DFT results

Within PBEsol, an atomically thin sheet of Mo2S2SeTe (remark: doubtful: two programs disagree under PBEsol) is found to have a share of 589 nm light that the free film absorbs of 13.58 % and a share of 193 nm light that the free film absorbs of 11.46 %.